We ran PBEsol on C substituting for P (site 4 of 5) in In5GaP5As (space group P3m1) (1 in 20) (remark: doubtful) and found that its net spin moment of the cell is 0.438 μB and its largest spin moment on one atom is 0.042 μB.
When a neutral missing Ga atom (site 4 of 4) in ordered Sc0.125Ga0.5Al0.375N (space group Cm) (supercell size: 32 atoms) is calculated with TASK, the net spin moment of the cell is 3 μB and the largest spin moment on one atom is 0.545 μB.
When the (100) face of Ni2Ge3O8 (space group C2/m) (t_film = 4.7 Å) is calculated with HSE06, the electron affinity is 2.58 eV.
When a Sb-for-Si substitution (site 2 of 3) in Y2RuIr3Si4 (space group C222) (on 1 of 12 sublattice sites) is calculated with LDA, the density of states within about 0.4 eV of the Fermi level is 0.467 states/eV per atom.
We ran r2SCAN+rVV10 on MoAs2 (space group C2/m) and found that its density of states within about 0.4 eV of the Fermi level is 0.355 states/eV per atom.
When TaPd9Ga2 (space group I4/mmm) is calculated with HSE06 (remark: doubtful: it includes the strain energy of another functional's geometry), the formation energy is -0.65 eV/atom.
When Cu substituting for Au (site 2 of 3) in Ca2Au4AgAl3 (space group C222) (1 in 12) is calculated with HSE06, the density of states within about 0.4 eV of the Fermi level is 0.344 states/eV per atom.
We ran PBEsol on the (11-20) face of Sr3NBi (space group P6_3/mmc) (t_film = 10.9 Å) and found that its surface energy is 0.70 J/m2.
We ran PBEsol on a Cd-for-Au substitution in AuAg (space group P-6m2) (8.33% Cd doping) and found that its density of states within about 0.4 eV of the Fermi level is 0.245 states/eV per atom.
When the (100) surface of WPtNi2 (space group I-4m2) (3.6 Å film) is calculated with vdW-DF3-opt1, the density of states within about 0.2 eV of the Fermi level is 0.877 states/eV per atom.
When a B-for-C substitution (site 2 of 2) in Si8C7Ge (space group F-43m) (on 1 of 28 sublattice sites) is calculated with rMS-RPBEl (remark: doubtful), the net spin moment of the cell is 0.493 μB and the largest spin moment on one atom is 0.045 μB.
When a neutral missing Mg atom (next to 2 La, 8 Mg and 2 Zn) in Mg4LaZn (space group Pmma) (supercell size: 24 atoms) is calculated with PBEsol, the density of states within about 0.4 eV of the Fermi level is 0.653 states/eV per atom.